Computed values

- nickel silicide (NiSi2) (#225), N atoms randomly occupying interstitial sites, 12.1 defects per 100 lattice sites, static lattice, directionally averaged: r2SCAN + Kubo-Greenwood on PBEsol geometries (remark: not checked against measurements; not fully relaxed) ρ_res 242 micro-ohm cm, specific residual resistivity of the defects ρ0/c 20 μΩ cm per % of sites
- molybdenum nitride (Mo2N) (#141), randomly distributed substitutional Si on Mo sites, concentration 18% on the molybdenum sublattice, 12.0 per 100 sites overall, frozen ions, orientationally averaged: r2SCAN + Kubo-Greenwood on PBEsol geometries (remark: not checked against measurements; the perfect host distorts too; even the perfect host changes shape in PBEsol, so it may not keep this structure; a cell changed shape, which a film might not allow) ρ_res 147 micro-ohm cm, specific residual resistivity of the defects ρ0/c 12 μΩ cm per % of sites
- titanium silicide (TiSi) (#62), randomly distributed substitutional Si on Ti sites, concentration 6% on the titanium sublattice, 3.1 per 100 sites overall, frozen ions, orientationally averaged: LDA + Kubo-Greenwood on PBEsol geometries (remark: not checked against measurements; may be somewhat high, as the method gives the perfect crystal a resistivity too; the host has few or slow carriers, so it may be off severalfold) ρ_res 138 micro-ohm cm, specific residual resistivity of the defects ρ0/c 44 μΩ cm per % of sites
- Cu-Al compound CuAl2 (#140), antisite mixing between the sublattices, LRO parameter 0.74, ordered = 1, random = 0, no phonons, orientation-averaged: r2SCAN + Kubo-Greenwood on PBEsol geometries (remark: not checked against measurements) ρ_res 17.2 micro-ohm cm
- W5Si3 (I4/mcm), antisite disorder, long-range order parameter 0.76, where 1 is ordered and 0 random, atoms at rest, averaged over directions: PBEsol + Kubo-Greenwood (remark: not checked against measurements; spin-orbit coupling, which is left out, would probably raise it) ρ_res 147 micro-ohm cm
- tantalum silicide (TaSi2) (#180), randomly distributed substitutional Si on Ta sites, concentration 17% on the tantalum sublattice, 5.8 per 100 sites overall, frozen ions, orientationally averaged: PBEsol + Kubo-Greenwood (remark: not checked against measurements; many defects may have changed form on relaxing) ρ_res 162 micro-ohm cm, specific residual resistivity of the defects ρ0/c 28 μΩ cm per % of sites
- Ti-Al compound TiAl (#123), randomly located titanium vacancy defects (V_Ti), concentration 6% on the titanium sublattice, 2.9 per 100 sites overall, frozen ions, orientationally averaged: r2SCAN + Kubo-Greenwood on PBEsol geometries (remark: not checked against measurements) ρ_res 46.8 micro-ohm cm, specific residual resistivity of the defects ρ0/c 16 μΩ cm per % of sites
- Ru-Al compound RuAl (#221), H atoms randomly occupying interstitial sites, 6.1 defects per 100 lattice sites, static lattice, directionally averaged: LDA + Kubo-Greenwood on PBEsol geometries (remark: not checked against measurements) ρ_res 4.3 micro-ohm cm, specific residual resistivity of the defects ρ0/c 0.70 μΩ cm per % of sites
- Ta (#229), randomly distributed substitutional P on Ta sites, 3.0 defects per 100 lattice sites, static lattice, directionally averaged: r2SCAN + Kubo-Greenwood on PBEsol geometries (remark: not checked against measurements) ρ_res 20.2 micro-ohm cm, specific residual resistivity of the defects ρ0/c 6.7 μΩ cm per % of sites
- Al3Nb (I4/mmm), antisite disorder, D022 structure, long-range order parameter 0.75, where 1 is ordered and 0 random, atoms at rest, averaged over directions: r2SCAN + Kubo-Greenwood on PBEsol geometries (remark: not checked against measurements; may be somewhat high, as the method gives the perfect crystal a resistivity too; the host has few or slow carriers, so it may be off severalfold) ρ_res 240 micro-ohm cm
- Al-Zr compound Al3Zr (#221), randomly located zirconium vacancy defects (V_Zr), concentration 23% on the zirconium sublattice, 5.8 per 100 sites overall, frozen ions, orientationally averaged: LDA + Kubo-Greenwood on PBEsol geometries (remark: not checked against measurements) ρ_res 84.9 micro-ohm cm, specific residual resistivity of the defects ρ0/c 15 μΩ cm per % of sites
- cobalt silicide (CoSi2) (#225), C atoms randomly occupying interstitial sites, c = 12.1/100 per lattice site, initialized at the position found in a DFT site search, static ions, averaged over current directions: PBEsol + Kubo-Greenwood (remark: not checked against measurements; the interstitials may not be on their most stable site; another site could change it twofold or more; the lattice partly rebuilt itself on relaxing; some light atoms bonded to each other; not fully relaxed) ρ_res 142 micro-ohm cm, specific residual resistivity of the defects ρ0/c 12 μΩ cm per % of sites
- Ru (#194), O atoms randomly occupying interstitial sites, 12.0 defects per 100 lattice sites, static lattice, directionally averaged: r2SCAN + Kubo-Greenwood on PBEsol geometries (remark: not checked against measurements) ρ_res 76.2 micro-ohm cm, specific residual resistivity of the defects ρ0/c 6.4 μΩ cm per % of sites
- Ta2N (P-3m1), randomly placed S atoms on N sites, 3.0 per 100 lattice sites, or 9% of the N sites, atoms at rest, averaged over directions: r2SCAN + Kubo-Greenwood on PBEsol geometries (remark: not checked against measurements; over 15% unsure, as the sampled cells differ) ρ_res 24.4 micro-ohm cm, specific residual resistivity of the defects ρ0/c 8.1 μΩ cm per % of sites
- Mo3Si (Pm-3n), randomly placed Mo vacancies, 12.0 per 100 lattice sites, or 16% of the Mo sites, atoms at rest, averaged over directions: LDA + Kubo-Greenwood on PBEsol geometries (remark: not checked against measurements) ρ_res 131 micro-ohm cm, specific residual resistivity of the defects ρ0/c 11 μΩ cm per % of sites
- tantalum nitride (TaN) (#225), randomly located nitrogen vacancy defects (V_N), concentration 12% on the nitrogen sublattice, 5.8 per 100 sites overall, frozen ions, orientationally averaged: LDA + Kubo-Greenwood on PBEsol geometries (remark: not checked against measurements; may be somewhat high, as the method gives the perfect crystal a resistivity too; the perfect host distorts too; part may come from the host's own distortion) ρ_res 89.4 micro-ohm cm, specific residual resistivity of the defects ρ0/c 15 μΩ cm per % of sites
- Ir65N35 in the amorphous state, simulated melt quench, clamped nuclei: r2SCAN + Kubo-Greenwood on PBEsol geometries (remark: this method missed its lab check on glasses; some light atoms bonded to each other; partly a metal with trapped N2 molecules; its elements have begun to separate, so it may depend on the cell's size; not fully relaxed; a learned potential made the glass) electrical resistivity in the T → 0 limit 164 micro-ohm cm
- Ni5Al3 in the amorphous state, simulated melt quench, clamped nuclei: PBEsol + Kubo-Greenwood (remark: the same calculation in r2SCAN missed its lab check on glasses; a learned potential made the glass) electrical resistivity in the T → 0 limit 86.8 micro-ohm cm
- Mo (Im-3m), randomly placed interstitial C atoms, 12.0 per 100 lattice sites, atoms at rest, averaged over directions: LDA + Kubo-Greenwood on PBEsol geometries (remark: not checked against measurements) ρ_res 55.8 micro-ohm cm, specific residual resistivity of the defects ρ0/c 4.6 μΩ cm per % of sites
- palladium silicide (PdSi) (#62), antisite mixing between the sublattices, LRO parameter 0.75, ordered = 1, random = 0, no phonons, orientation-averaged: PBEsol + Kubo-Greenwood (remark: not checked against measurements; a cell changed shape, which a film might not allow) ρ_res 143 micro-ohm cm
- Al2Ti (Cmmm), randomly placed Al atoms on Ti sites, 6.2 per 100 lattice sites, or 19% of the Ti sites, atoms at rest, averaged over directions: r2SCAN + Kubo-Greenwood on PBEsol geometries (remark: not checked against measurements) ρ_res 104 micro-ohm cm, specific residual resistivity of the defects ρ0/c 17 μΩ cm per % of sites
- Al (#225), randomly distributed substitutional Si on Al sites, 5.8 defects per 100 lattice sites, static lattice, directionally averaged: PBEsol + Kubo-Greenwood (remark: not checked against measurements) ρ_res 2.8 micro-ohm cm, specific residual resistivity of the defects ρ0/c 0.49 μΩ cm per % of sites
- Co (#194), N atoms randomly occupying interstitial sites, defect-to-lattice-site ratio 3.1:100, initial spin moments aligned parallel, no thermal displacements, directional average, majority and minority spin channels as parallel resistors: r2SCAN + Kubo-Greenwood on PBEsol geometries (remark: not checked against measurements; spin mixing could raise it; this functional tends to overestimate metals' moments) ρ_res 30.4 micro-ohm cm, specific residual resistivity of the defects ρ0/c 9.7 μΩ cm per % of sites
- VSi2 (P6222), randomly placed Si atoms on V sites, 5.8 per 100 lattice sites, or 17% of the V sites, atoms at rest, averaged over directions: r2SCAN + Kubo-Greenwood on PBEsol geometries (remark: not checked against measurements; the host has few or slow carriers, so it may be off severalfold) ρ_res 187 micro-ohm cm, specific residual resistivity of the defects ρ0/c 32 μΩ cm per % of sites
- Mo-Al compound Mo3Al (#223), antisite mixing between the sublattices, LRO parameter 0.50, ordered = 1, random = 0, no phonons, orientation-averaged: r2SCAN + Kubo-Greenwood on PBEsol geometries (remark: not checked against measurements) ρ_res 109 micro-ohm cm
- Ta54Al36C10 in the amorphous state, simulated melt quench, clamped nuclei: r2SCAN + Kubo-Greenwood on PBEsol geometries (remark: this method missed its lab check on glasses; a learned potential made the glass) electrical resistivity in the T → 0 limit 195 micro-ohm cm
- ZrN (Fm-3m), randomly placed N vacancies, 12.0 per 100 lattice sites, or 24% of the N sites, atoms at rest, averaged over directions: LDA + Kubo-Greenwood on PBEsol geometries (remark: not checked against measurements) ρ_res 135 micro-ohm cm, specific residual resistivity of the defects ρ0/c 11 μΩ cm per % of sites
- TaC (Fm-3m), randomly placed B atoms on C sites, 2.9 per 100 lattice sites, or 6% of the C sites, atoms at rest, averaged over directions: LDA + Kubo-Greenwood on PBEsol geometries (remark: not checked against measurements; the extrapolation to zero broadening is over 20% unsure) ρ_res 2.1 micro-ohm cm, specific residual resistivity of the defects ρ0/c 0.73 μΩ cm per % of sites
- rhodium silicide (RhSi) (#62), O atoms randomly occupying interstitial sites, 3.0 defects per 100 lattice sites, static lattice, directionally averaged: LDA + Kubo-Greenwood on PBEsol geometries (remark: not checked against measurements; may be somewhat high, as the method gives the perfect crystal a resistivity too; the host has few or slow carriers, so it may be off severalfold; many defects may have changed form on relaxing) ρ_res 168 micro-ohm cm, specific residual resistivity of the defects ρ0/c 56 μΩ cm per % of sites
- tungsten carbide (WC) (#187), randomly distributed substitutional H on C sites, concentration 12% on the carbon sublattice, 5.9 per 100 sites overall, frozen ions, orientationally averaged: LDA + Kubo-Greenwood on PBEsol geometries (remark: not checked against measurements; the extrapolation to zero broadening is over 20% unsure) ρ_res 111 micro-ohm cm, specific residual resistivity of the defects ρ0/c 19 μΩ cm per % of sites
- NiSi (Pnma), randomly placed Pt atoms on Ni sites, 3.1 per 100 lattice sites, or 6% of the Ni sites, atoms at rest, averaged over directions: r2SCAN + Kubo-Greenwood on PBEsol geometries (remark: not checked against measurements; the extrapolation to zero broadening is over 20% unsure) ρ_res 7.0 micro-ohm cm, specific residual resistivity of the defects ρ0/c 2.2 μΩ cm per % of sites
- calcium silicide (CaSi2) (#166), randomly distributed substitutional Ca on Si sites, concentration 9% on the silicon sublattice, 6.1 per 100 sites overall, frozen ions, orientationally averaged: PBEsol + Kubo-Greenwood (remark: not checked against measurements; the true value may be far higher, owing to localization; the lattice partly rebuilt itself on relaxing; a cell changed shape, which a film might not allow) ρ_res 378 micro-ohm cm, specific residual resistivity of the defects ρ0/c 62 μΩ cm per % of sites